Pb3SnSe4 (space group Pm-3m) by DFT-LDA (remark: doubtful: it includes the strain energy of another functional's geometry) -> ΔE_mix vs. Fm-3m PbSe and Fm-3m SnSe 2.305 meV per atom